DFT results

Crystal  Space group  Case  Theory  Remark  Result
intermetallic AuIn  -  (001) film, thickness ≈ 13 Å  DFT-LDA  -  work function 4.70 eV
orthorhombic CsCuCdSe2 (cesium copper cadmium selenide)  Cmme  -  MS0  -  theoretical widest gap near the Fermi level 2.119 eV; theoretical gap between filled and empty levels 2.119 eV
trigonal Zr5Te6 (zirconium telluride)  P-3m1  potassium at the zirconium position (K_Zr) (site 1 of 4), 1 in every 15 substituted  GAM  -  density of states within about 0.4 eV of the Fermi level 0.696 states/eV per atom
hexagonal La2PtSe (lanthanum platinum selenide)  P63/mmc  (11-20) surface, 6.2 Å thick layer  vdW-DF2  doubtful: it includes the strain energy of another functional's geometry  surface energy 0.85 J/m2